First-principles data

crystal  space group  system  method  remark  result
SrCu₃(112̄0) surface  R3̄m  8.3 Å thin film  MACE-MPA-0 (machine-learned potential)  -  surface energy 0.8 J/m²
CoI3  R-3  sheet, 1 layer  r2SCAN  -  calculated band gap 1.2 eV
MnRh₂Al₃(101) surface  P4/mmm  11.2 Å thin film  HSEsol  doubtful: it includes the strain energy of another functional's geometry  surface energy 2.4 J/m²
YInAl6N8  Pm  neutral N vacancy (site 2 of 8), 32-atom cell  r2SCAN  -  mean outward shift of the defect site's first shell of neighbours 0.031 Å; largest shift of a host atom 0.142 Å
Ba₂Sn₃O₈(110) surface  C2/m  11.4 Å thin film  r2SCAN  -  surface energy 0.9 J/m²
KBaBi  P63/mmc  -  PBEsol  -  elastic constant C44 14.60 GPa; Poisson's ratio (Hill average) 0.255; longitudinal speed of sound in a polycrystal 2.712 km/s; transverse speed of sound in a polycrystal 1.555 km/s; elastic Debye temperature 151.3 K
NbSn₅  Pmma  neutral V_Sn defect (8-fold site), in the tin-rich limit, using a cell of 24 atoms  MACE-MPA-0 (machine-learned potential)  doubtful: it relaxed to a cell whose proportions differ from the given one's by over 8%  defect formation energy 0.9 eV
TlInZrBr₆  R3  -  r²SCAN+rVV10  -  energy of formation -1.5 eV per atom